Calculated properties

* Tl₂Na₃Br₅ [C2/m]: HSE hole mass (harmonic mean over directions) 0.961 m_e
* InHg₂RbSe₄ [I222]: r²SCAN (remark: doubtful) hole mass (harmonic mean over directions) 1.544 m_e
* Ag₂LuYSr₂Se₆ [Cm]: WC hole mass (harmonic mean over directions) 0.335 m_e
* In₂MgSiO₆ [R3̄]: GGA-PBEsol hole mass (harmonic mean over directions) 1.951 m_e, shear modulus (Hill average) 92.80 GPa, Young's modulus (Hill average) 231.6 GPa, elastic constant C11 324.5 GPa, elastic constant C12 120.7 GPa, elastic constant C13 58.68 GPa
* AgLaSrSe₃ [Cmcm]: BEEF-vdW hole mass (harmonic mean over directions) 0.733 m_e
* Au₂BaSiS₃Se [P1]: r2SCAN+D3(BJ)-ATM hole mass (harmonic mean over directions) 0.507 m_e
* Ga₃BP₄ [Amm2]: v2-sregTM hole mass (harmonic mean over directions) 0.244 m_e
* Zn₃PCl₂I [Pm]: PBEsol+D3(BJ) hole mass (harmonic mean over directions) 0.386 m_e
* Sc₅BN₆ [P2/m]: r²SCAN hole mass (harmonic mean over directions) 0.406 m_e
* BeCs₄As₂ [R3̄m]: GGA-PBEsol hole mass (harmonic mean over directions) 1.065 m_e, shear modulus (Hill average) 6.52 GPa, Young's modulus (Hill average) 16.94 GPa, elastic constant C11 24.17 GPa, elastic constant C12 11.35 GPa
* Na₄OCl₂ [I4/mmm]: GGA-PBEsol (remark: doubtful) hole mass (harmonic mean over directions) 2.436 m_e
* Li₂KCsCl₄ [Cmmm]: HISS+SOC (remark: doubtful) hole mass (harmonic mean over directions) 1.433 m_e
* InAgAt₄ [I4̄]: r2SCAN+D4 hole mass (harmonic mean over directions) 0.592 m_e
* Ga₂GeTe [I4̄2d]: r2SCAN+D3(BJ) hole mass (harmonic mean over directions) 0.109 m_e
* Al₂CuAgTe₄ [I4̄2m]: GGA-PBEsol hole mass (harmonic mean over directions) 0.204 m_e, shear modulus (Hill average) 20.55 GPa, Young's modulus (Hill average) 54.74 GPa, elastic constant C11 71.58 GPa, elastic constant C12 46.66 GPa
* Al4BNPAs3 [Cm]: r²SCAN (remark: doubtful: the gap is so narrow that the bands may be inverted) hole mass (harmonic mean over directions) 0.459 m_e
* CdLiCsS₂ [I4̄m2]: TM hole mass (harmonic mean over directions) 0.781 m_e
* Al3InSe8 [Cm]: r2SCAN+D3(BJ) hole mass (harmonic mean over directions) 0.608 m_e, highest zone-centre vibration of the computed cell 368.1 cm⁻¹
* SnInBaH [P3m1]: mTASK hole mass (harmonic mean over directions) 0.080 m_e
* PbHf₂Sr₃O₉ [P3̄m1]: r2SCAN+rVV10 hole mass (harmonic mean over directions) 1.250 m_e
* PbHf₂SiO₈ [Cmm2]: GGA-PBEsol hole mass (harmonic mean over directions) 2.084 m_e, shear modulus (Hill average) 98.32 GPa, Young's modulus (Hill average) 254.9 GPa, Poisson's ratio (Hill average) 0.296, longitudinal speed of sound in a polycrystal 6.283 km/s
* HgMgRb₂F₆ [Fm3̄m]: LDA (remark: doubtful) hole mass (harmonic mean over directions) 3.890 m_e
* Fr₂S₃ [Cmc2₁]: r2SCAN+D3(BJ)-ATM+SOC hole mass (harmonic mean over directions) 3.218 m_e
* SnInYSrO₆ [R3]: r²SCAN (remark: doubtful) hole mass (harmonic mean over directions) 2.595 m_e